Computed values

BaOsO3 (Pm-3m) was studied in r2SCAN, for the best-conducting or the mean polarisation, where its Epl of the lowest plasmon mode (best-conducting or average polarization) equals 1.57 eV.
Li2SrBi2 (P4/nmm) was studied in r2SCAN+rVV10, for the best-conducting or the mean polarisation, where its Epl of the lowest plasmon mode (best-conducting or average polarization) equals 2.08 eV.
Within PBEsol, for the best-conducting or the mean polarisation, MgHf2N3 (R3m, no. 160) (wavelength: 633, thickness: 10) is found to have an Epl of the lowest plasmon mode (best-conducting or average polarization) of 1.53 eV and an interband onset energy (interband ε₂ = 1, best-conducting or average polarisation) of 1.40 eV.
PtTeI (P42/mmc, no. 131) was studied in r2SCAN+rVV10, for the best-conducting or the mean polarisation, where its Epl of the lowest plasmon mode (best-conducting or average polarization) equals 18.12 eV.
Within PBEsol, for the best-conducting or the mean polarisation, CaPd2Sn2 (P-4m2) (wavelength: 633, thickness: 10) is found to have an Epl of the lowest plasmon mode (best-conducting or average polarization) of 11.80 eV.
Within r2SCAN, for the best-conducting or the mean polarisation, ordered Ta0.4Nb0.6 (Fmmm, no. 69) is found to have an Epl of the lowest plasmon mode (best-conducting or average polarization) of 13.70 eV.
Li2Hg2Zn (P4/m) was studied in r2SCAN, for the best-conducting or the mean polarisation, where its Epl of the lowest plasmon mode (best-conducting or average polarization) equals 9.65 eV.
Within r2SCAN, for the best-conducting or the mean polarisation, ScGeSi (Cmcm, no. 63) is found to have an Epl of the lowest plasmon mode (best-conducting or average polarization) of 16.83 eV.
TiMoTc2 (Fm-3m, no. 225) was studied in r2SCAN, for the best-conducting or the mean polarisation, where its Epl of the lowest plasmon mode (best-conducting or average polarization) equals 10.91 eV.
Within r2SCAN+rVV10, for the best-conducting or the mean polarisation, rock-salt ScSb (Fm-3m) (wavelength: 633, thickness: 10) is found to have an Epl of the lowest plasmon mode (best-conducting or average polarization) of 15.69 eV.
HfTiCCl2 (P-3m1, no. 164) was studied in r2SCAN+rVV10, for the best-conducting or the mean polarisation, where its Epl of the lowest plasmon mode (best-conducting or average polarization) equals 5.12 eV.
Ba2Pd4Sb2Te (P-3m1, no. 164) was studied in r2SCAN, for the best-conducting or the mean polarisation (remark: above a zero of ε1 at 2.32 eV that is too damped to count), where its Epl of the lowest plasmon mode (best-conducting or average polarization) equals 10.76 eV.
Within r2SCAN, for the best-conducting or the mean polarisation, CaHg2 (P6/mmm, no. 191) is found to have an Epl of the lowest plasmon mode (best-conducting or average polarization) of 2.24 eV.
Within r2SCAN+rVV10, for the best-conducting or the mean polarisation, Ca2Ir2Ge (Immm, no. 71) (remark: above a zero of ε1 at 1.29 eV that is too damped to count) is found to have an Epl of the lowest plasmon mode (best-conducting or average polarization) of 12.08 eV.
BaZn2 (P6/mmm) was studied in r2SCAN, for the best-conducting or the mean polarisation (remark: above a zero of ε1 at 4.95 eV that is too damped to count), where its Epl of the lowest plasmon mode (best-conducting or average polarization) equals 9.48 eV.
Within PBE, for the best-conducting or the mean polarisation, IrGaSi (F-43m, no. 216) (wavelength: 532, thickness: 10) is found to have an Epl of the lowest plasmon mode (best-conducting or average polarization) of 19.51 eV.
LiHg3 (P63/mmc) was studied in r2SCAN, for the best-conducting or the mean polarisation, where its Epl of the lowest plasmon mode (best-conducting or average polarization) equals 7.88 eV.
delta-TaN (Fm-3m) was studied in r2SCAN, for the best-conducting or the mean polarisation, where its Epl of the lowest plasmon mode (best-conducting or average polarization) equals 17.66 eV.
Within r2SCAN+rVV10, for the best-conducting or the mean polarisation, K2Cu3S3 (P-62m, no. 189) is found to have an Epl of the lowest plasmon mode (best-conducting or average polarization) of 1.80 eV.
Sc2ZrAlC2 (P63/mmc, no. 194) (wavelength: 633, thickness: 10) was studied in PBEsol, for the best-conducting or the mean polarisation (remark: above a zero of ε1 at 2.21 eV that is too damped to count), where its Epl of the lowest plasmon mode (best-conducting or average polarization) equals 15.17 eV.
MgIn2 (P4/mmm, no. 123) was studied in r2SCAN, for the best-conducting or the mean polarisation, where its Epl of the lowest plasmon mode (best-conducting or average polarization) equals 11.53 eV.
Within r2SCAN, for the best-conducting or the mean polarisation, LiCaAg (Pnma, no. 62) is found to have an Epl of the lowest plasmon mode (best-conducting or average polarization) of 4.77 eV.
Within r2SCAN+rVV10, for the best-conducting or the mean polarisation, Y8Ru4N3 (P4/mmm) (wavelength: 633, thickness: 10) (remark: above a zero of ε1 at 1.47 eV that is too damped to count) is found to have an Epl of the lowest plasmon mode (best-conducting or average polarization) of 12.13 eV.
AcCdSb (P63/mmc, no. 194) was studied in r2SCAN, for the best-conducting or the mean polarisation, where its Epl of the lowest plasmon mode (best-conducting or average polarization) equals 11.59 eV.